Computed values

| Compound | Symmetry | System | Theory | Remark | Result | experimental value |
|---|---|---|---|---|---|---|
| ordered In0.5Al0.5Sb | No. 160 | -1.5% biaxial strain parallel to (0001) | GGA-PBEsol | - | strain energy 5.012 meV per atom; average in-plane stress (tensile positive) -1.591 GPa | - |
| PtCoO2 delafossite | - | ε_biax = +2.4% in the (0001) plane, all other strains zero | GGA-PBEsol | without LO-TO splitting | top zone-centre optical mode 678 cm^-1 | unstrained PtCoO2 (delafossite, R-3m): highest zone-centre phonon 728 cm⁻¹ (A1g, highest of Raman-active modes only, Raman scattering) |
| Sc2GeTe | P63/mmc | - | PET-OMat-S (machine-learned potential) | - | lowest q = 0 optical phonon frequency ν_opt (minus sign if imaginary) 74.33 cm^-1 | - |
| KBaHf2O6 | No. 225 | - | GAM | - | theoretical band gap 0.00 eV | - |
| Mn3Pt2 | No. 123 | uniaxial strain ∥ [100]: +2% | r²SCAN | not the ground state; doubtful | mean atomic volume 15.1 Å³/atom | - |
| GeGaAsTe | No. 156 | - | rev-vdW-DF2 | - | G_H 20.67 GPa; E_Hill 51.17 GPa; c11 90.89 GPa; c12 24.07 GPa; c13 23.26 GPa; c33 26.60 GPa | - |
| Hf3Al2B4 | No. 155 | - | GGA-PBEsol | - | E_form -0.54 eV per atom | - |
| WRuIr2 | No. 63 | - | PET-MAD-S 1.6 (machine-learned potential) | - | lowest q = 0 optical phonon frequency ν_opt (minus sign if imaginary) 91.92 cm^-1 | - |
| FeCd3Se4 | No. 111 | - | GGA-PBEsol | - | net magnetization 0.00 μ_B/atom | - |
| AuAsS | Cm | - | DFT-LDA | doubtful: it relaxed to a cell whose proportions differ from the given one's by over 8% | DOS near E_F (about ±0.2 eV) 0.382 states/eV per atom | - |
| GaNbF6 | No. 225 | - | vdW-DF | - | E_form -3.06 eV per atom | - |
| AgCu2Sn2 | No. 187 | - | r2SCAN+rVV10 | - | DOS near E_F (about ±0.2 eV) 0.346 states/eV per atom | - |